OH-covered wurtzite ZnO(0001) with 5.6 bridging OH groups per nm², reaction O-H* + In(NMe2)3 → O-In(NMe2)2* + HNMe2 (first ligand exchange), surface cell area 1.08 nm²; RPBE//r2SCAN+rVV10 (remark: not checked against measurements; the polar slab has an unscreened field); adsorption energy before reaction (negative if bound) -0.39 eV; reaction energy (from the separated reactants to the separated products) -1.28 eV; reaction energy (from the separated reactants to the adsorbed products, before desorption) -1.12 eV; desorption energy of the gaseous product -0.15 eV
InGaZnO<sub>4</sub> (amorphous, low density, 5.53 g/cm³), Zn atom (bonded to 4 O; to 5 O without the defect; 2.86 Å from the defect) at interstitial H (charge -1; as H on metal; nearest metals Zn at 1.7 Å, In at 1.9 Å, Zn at 2.9 Å, In at 2.9 Å and In at 3.4 Å); LAK on r2SCAN geometries (remark: such values missed their lab check; a learned potential made the glass; usually not the lowest form at this charge); quadrupole coupling C_Q of ⁶⁷Zn -17.0 MHz
cyclo[C(CH<sub>3</sub>)(O)CHCHCHCHCH] surface species on molybdenum (110); optB88-vdW//rev-vdW-DF2 (remark: the same calculation in rev-vdW-DF2 missed its lab check); formation energy (against CH4(g), H2O(g) and H2(g)) 4.31 eV
Ru(10-12) surface vacancy (hcp phase), unreconstructed, termination with the lowest surface energy; PBEsol + transition-state theory with r2SCAN vibrations (remark: the same calculation in r2SCAN missed its lab check on pure metals' adatoms); log10 of the defect's own diffusion coefficient in cm²/s at 300 °C (along [010]) -13.5; log10 of the surface mass-transport diffusivity δD in cm³/s at 100 °C (along [010]) -38.7; log10 of the surface mass-transport diffusivity δD in cm³/s at 300 °C (along [010]) -28.7; log10 of the surface mass-transport diffusivity δD in cm³/s at 400 °C (along [010]) -26.0